Computed values

## Al₂Y₃ [No. 136]
LDA results
atomic volume: 24.2 A^3/atom

## Zr₂PbMgS₆ [No. 25]
r²SCAN results
directionally averaged hole effective mass (harmonic mean): 0.991 m_0

## PtLi [No. 221]
PBE results
cell parameter a: 2.950 Å
calculated density: 13.07 g/cm^3
⟨d_NN⟩: 2.555 Å

## AlB₃N₄ [No. 44], under 4 GPa
r2SCAN+rVV10 results
cell parameter a: 2.623 Å
lattice parameter b: 11.85 Å
lattice constant c: 4.679 Å
calculated density: 2.638 g/cm^3
⟨d_NN⟩: 1.491 Å
shortest bond length from N to its first coordination sphere: 1.359 Å

## V₂BiRbO₇ [No. 26]
r²SCAN results
net magnetization: 0.00 μ_B/atom

## Al₈Co₄Sc [No. 139], biaxial ε_∥ = -1.6%, (110) plane
PBEsol results
ε_⊥ (normal to the (110) plane): 0.954 %

## CrAgRb₂F₆ [No. 225]
PBE+U results
atomic volume: 17.0 A^3/atom

## CaZrO₃ (calcium zirconium oxide) [No. 99]
GW (G₀W₀@PBE) results
calculated E_gap: 4.94 eV

## Mg₂K₂PSb [No. 156]
PET-MAD-S 1.6 (machine-learned potential) results
VRH shear modulus G: 12.29 GPa
modulus of elasticity (Hill average): 31.32 GPa
elastic constant C11: 60.01 GPa
elastic constant C12: 21.82 GPa
elastic constant C13: 5.97 GPa
elastic constant C33: 34.02 GPa

## SnGe [I-4m2]
LDA results
remark: without LO-TO splitting
maximum zone-center phonon frequency (no LO-TO splitting): 153 1/cm

## Mo₂SeS₃, two-dimensional structure, uniaxially strained by +0.8% along a shortest lattice vector
HSE06@PBE results
electron affinity χ: 3.63 eV

## InCu₂LaBa₂O₇ [No. 25]
PBE results
remark: doubtful
density of electronic states g(E) within roughly 0.4 eV on either side of the Fermi level: 0.172 states/eV per atom

## Pb2TiNbO6 [Amm2]
PBEsol results
atomic volume: 12.7 A^3/atom

## Zn₃CdO₄ [No. 160]
PBE results
E_f: -1.26 eV/atom

## AlN [F-43m]
PBE results
calculated density: 3.194 g/cm^3
⟨d_NN⟩: 1.906 Å
cell parameter a: 4.401 Å
mean bond length between the N site and its 4 nearest neighbours: 1.906 Å
observed: a = 4.38 Å (zincblende, 298 K); AlN (P63mc): density = 3.3 g/cm³ (ceramic, 99% purity)

## WTa₃Hf₂C₆ [No. 8], biaxial ε_∥ = +1%, (001) plane
SevenNet-0 (machine-learned potential) results
energy difference ΔE with respect to the unstrained lattice: 2.745 meV per atom
average of the two in-plane principal stresses (tension taken as positive): 3.829 GPa